With PBE+D3(BJ), we obtain for Ga2B2N3As (space group Pmm2) a N(E) within ~0.2 eV of E_F of 0.170 states/eV per atom.